DFT results

## NaCl₂F (space group P4/mmm, tetragonal)
HSE06 results
calculated direct band gap: 3.224 eV

## Ga₂PSb (space group P3m1, trigonal)
r2SCAN+SOC results
calculated band gap: 0.00 eV

## SO2Cl2 (space group Fdd2), at 4 GPa
r2SCAN+D3(BJ) results
minimum optical phonon frequency ω_min at the Γ point (imaginary modes negative): -60.76 cm⁻¹

## HfZrIr₂As₂ (space group P-4m2, tetragonal)
BEEF-vdW results
formation energy: -0.84 eV per atom

## Hg₃Zn₃SeS₃Te₂ (space group Cm, monoclinic)
PBEsol results
polycrystalline shear modulus in the Voigt-Reuss-Hill approximation: 19.59 GPa
Young's modulus (Voigt–Reuss–Hill average): 52.59 GPa
highest Γ-point phonon frequency of the simulation cell: 299.2 cm⁻¹
excess enthalpy over a mechanical mixture of Cm Hg₃Zn₃Se₄Te₂ and Cm Hg₃Zn₃S₄Te₂: -0.080 meV atom⁻¹
ν (Hill average): 0.342
v_L (polycrystal): 3.503 km s⁻¹

## Na₃Li₅S₄ (space group Pm, monoclinic)
r2SCAN results
calculated band gap: 3.45 eV

## K4H2ClBr (space group P2/m)
HSE06 results
calculated direct band gap: 4.721 eV

## TiAu4 (space group I4/m), +1.6% biaxial strain in the (110) plane
EAM (force field) results
mean atomic volume: 17.5 Å³/atom

## Nb₃CrC₄ (space group Pm-3m, cubic), +2% biaxial (001) strain at constant perpendicular cell length
r2SCAN results
calculated band gap: 0.00 eV

## Ti₂Se₃Te (space group P-6m2, hexagonal)
r2SCAN+rVV10 results
formation energy: -1.04 eV per atom

## Cd3In2GaP3Se3 (space group Cm)
LDA results
directional harmonic mean hole mass ⟨1/m_h*⟩⁻¹: 0.081 mₑ

## Cd₂HfZn₃ (space group P4/mmm, tetragonal)
HSE06 results
mean atomic volume: 18.3 Å³/atom

## Na2HgSiS2Se2 (space group Fmm2)
r2SCAN+SOC results
remark: doubtful
directional harmonic mean hole mass ⟨1/m_h*⟩⁻¹: 1.028 mₑ

## CsPbInCl6 (space group P312)
DD-r2SCANH results
calculated band gap: 6.45 eV

## Sr₃LaY₃O₉ (space group R3, rhombohedral)
MACE-MPA-0+D3(BJ) (machine-learned potential) results
remark: without LO-TO splitting
highest optical phonon frequency at Γ: 623 cm⁻¹

## GaAl₃Sb₄ (space group Cm, monoclinic)
HSE06 results
calculated band gap: 1.05 eV